Simulation summary

When an O atom (neighbours Zn at 2.01 Å (which has 4 O), Zn at 2.03 Å (5 O), In at 2.05 Å (4 O), In at 2.25 Å (4 O); 2.44 Å from the defect) at an O vacancy (charge 0; the missing O was bonded to 4 In; nearest metals In at 1.7 Å, In at 1.8 Å, In at 2.5 Å, Zn at 2.9 Å and In at 2.9 Å) in amorphous InZnO_x (In/Zn = 1/2) is calculated with r2SCAN with half a core hole (remark: such values missed their lab check; a learned potential made the glass; includes a lasting rearrangement of the glass), the shift of the onset of the O K-edge absorption (relative to the same atom without the defect) is -0.37 eV and the shift of the centroid of the O K-edge absorption (relative to the same atom without the defect) is -0.27 eV. When the C_Ge-S_Ge complex in diamond-cubic Ge (space group Fd-3m) (at the measured lattice, charge +1, spin 1/2, about C3v symmetry, nucleus: Ge with 4 Ge at 2.44 to 2.45 Å, 6.37 Å from the atom with the most spin, mean of 3 alike) is calculated with r2SCAN on HSE06 geometries, the net spin on the atom (in its Voronoi cell) is 0.006 electrons. We ran HSE06 on r2SCAN+rVV10 geometries on P42/nmc tetragonal Hf0.5Zr0.5O2, Er on 6.25% of cation sites, compensating O vacancies on 1.56% of O sites (clamped to the polar phase's (001) plane at -2% biaxial strain, in its own lowest orientation, one quasi-random Hf15Zr15Er2O63 cell) (remark: not checked against measurements; 4f levels left out) and found that its highest filled level relative to the polar Pca21 film's (aligned at the anions) is -0.03 eV and its lowest empty level relative to the polar Pca21 film's (aligned at the anions) is 0.76 eV. We ran rev-vdW-DF2 on the reaction IrH(PF3)4* → IrH(PF3)3* + PF3* on Ir(111) precovered with 5.6 NH per nm² (1.61 nm² cell) (remark: this method missed its lab check on clean surfaces' barriers; the layer has a lower arrangement that the search missed; the barrier may be too high, as the path starts above the reactants' lowest state; the layer rearranges into a higher form than its reference, and a lower one may exist; the search may have missed a lower arrangement of the layer; a lower path, on which other bonds change too, may exist; only an estimate, as no saddle converged) and found that its activation barrier from the adsorbed reactant is 0.73 eV and its energy of the transition state relative to the gas-phase reactant is -0.04 eV. When the reaction O-Mg(C5H5)* + H2 → O-MgH* + CpH (co-reactant's ligand exchange; following O-H* + MgCp2 → O-Mg(C5H5)* + CpH; the grafted Mg is bonded to one O and one OH of the surface) on α-cristobalite SiO2(101) with a single-silanol surface concentration of 4.9 × 10¹⁴ cm⁻² (1.63 nm² cell) is calculated with r2SCAN+rVV10, the highest occupied level of the slab (before the step, relative to vacuum) is -5.92 eV, the lowest unoccupied level of the slab (before the step, relative to vacuum) is -1.74 eV, the change in the cell's outward dipole (at the transition state, from the surface before the step) is 0.36 e Å and the Hirshfeld charge of the reacting Mg atom (at the transition state) is 0.46 e. We ran r2SCAN ΔSCF on r2SCAN+rVV10 geometries on a C atom (bonded to H and 2 C; one of 5 alike) of intact adsorbed aniline on amorphous Ta2O5 bearing 4.7 OH groups per square nanometer (coverage 0.79 per nm²) (remark: not checked against measurements; one small patch, and a learned potential made the glass; the surface is metastable, as it has a lower form) and found that its core-level C 1s binding-energy shift (relative to C bonded to H and 2 C in gaseous aniline, a mean over 5 such atoms) is -0.43 eV, its initial-state part of the C 1s shift (relative to C bonded to H and 2 C in gaseous aniline, a mean over 5 such atoms) is 0.64 eV and its final-state (screening) part of the C 1s shift (relative to C bonded to H and 2 C in gaseous aniline, a mean over 5 such atoms) is -1.07 eV. When randomly placed Cr atoms on W sites in W (space group Im-3m) (6.0 per 100 lattice sites) is calculated with PBEsol, the density of states at the Fermi level is 0.48 states/(eV atom). When one argon atom on suspended monolayer 1H-WSe2 with a single top-side selenium vacancy is calculated with RPBE-D3(0) on r2SCAN+rVV10 geometries (remark: r2SCAN+rVV10 missed its lab check on the few such cases measured; bonds of the sheet break open; new bonds form within the sheet; partly strain, at r2SCAN+rVV10's lattice constant), the energy relative to the free gas (at the transition state for passing through) is 9.28 eV and the barrier to pass through the sheet from its physisorption well on the upper side is 9.38 eV. When the nearest metal to an H on metal at an O vacancy holding one H (charge -1; with two electrons trapped on metals) in amorphous In-Ga-Zn oxide (In:Ga:Zn = 4:2:3) is calculated with LAK ΔSCF on r2SCAN geometries (remark: not checked against measurements; a learned potential made the glass; without the cell's charged background, about 0.2 eV higher per unit of positive charge; most sites may ionize in a larger cell; some sites include a lasting rearrangement of the glass; most sites are probably less stable than at charge +1), the core-level In 3d binding-energy shift (relative to its element's mean in the defect-free film, mean over 6 sites where that is In) is 0.13 eV, the core-level In 3d binding-energy shift (relative to its element's mean in the defect-free film, lowest of 6 sites where that is In) is -0.29 eV and the core-level In 3d binding-energy shift (relative to its element's mean in the defect-free film, highest of 6 sites where that is In) is 0.51 eV. When a Si atom (in C3H9Si; bonded to 3 C, and to O of the surface) of reacted SiHMe3 (split into C3H9Si (on O) and OH (with O from the slab, with no bond to the surface)) on pristine Cu2O(111) (coverage 0.81 per nm²) is calculated with r2SCAN on r2SCAN+rVV10 geometries (remark: another termination may be more stable; the surface is metastable, as it has a lower form; includes a rearrangement of the slab; other products may be lower), the Bader charge of Si (ground state) is 2.89 e, the Bader charge of Si (with the core hole, counting its charge) is 2.17 e and the adsorbate's gain of Bader electrons with the core hole (which overstates the charge transfer) is 0.23. When the gas-phase oxidative addition Ru(PhEt) + HBr → RuH(PhEt)Br (PhEt: ethylbenzene) is calculated with collision theory for hard spheres 5 Å across (remark: not checked against measurements; no saddle was found, and the real rate may be far lower; needs a change of spin, so may be far slower; may be far slower at low pressure), the log10 of an upper bound on the rate constant in cm³ molecule⁻¹ s⁻¹ (100 °C, singlet path, high-pressure limit) is -9.5, the log10 of an upper bound on the rate constant in cm³ molecule⁻¹ s⁻¹ (200 °C, singlet path, high-pressure limit) is -9.5, the log10 of an upper bound on the rate constant in cm³ molecule⁻¹ s⁻¹ (300 °C, singlet path, high-pressure limit) is -9.4 and the log10 of an upper bound on the rate constant in cm³ molecule⁻¹ s⁻¹ (400 °C, singlet path, high-pressure limit) is -9.4. When the second intermediate in the aqueous oxidation of the Si-Si bond of Si(AsH2)(SiH3)(OH)-SiH3 (a cluster model of silicon with arsenic) by H2O2 (3 further explicit waters, etchant at 1 mol/L, multistep oxidation; at this point: adduct) is calculated with ωB97M-V/SMD//B3LYP-D4, the Si-Si Wiberg bond order (bond to the leaving group) is 0.93, the intrinsic atomic orbital charge on the central Si is 0.74 e and the intrinsic atomic orbital charge on the leaving Si is 0.33 e.